First-principles data

Task: estimate the HSE06 on r²SCAN geometries result for an In atom (bonded to 5 O; 3.97 Å from the defect) at an O vacancy holding one H (charge +1; as H on metal; the missing O was bonded to 2 Ga and 1 Zn; nearest metals Ga at 1.8 Å, Ga at 2.1 Å, Zn at 2.7 Å, In at 3.6 Å and In at 3.9 Å) in amorphous InGaZnO4 of low density (5.24 g/cm³) (remark: such values missed their lab check, which had only other elements; a learned potential made the glass).
Answer: ¹¹⁵In NQCC (C_Q) -232 MHz